Computed values

Within HSE06 hybrid DFT, an interstitial hafnium atom in c-Si (charge +2, spin 1, about C3v symmetry, nucleus: Si with 4 Si at 2.35 to 2.52 Å and 1 Hf at 2.78 Å, 2.78 Å from the atom with the most spin, mean of 3 alike) (remark: the ground state is unsure) is found to have a Voronoi spin population of the atom of 0.081 electrons, a PAW-sphere p spin population of the atom of 0.012 electrons and a d-orbital spin population in the atom's PAW sphere of 0.005 electrons.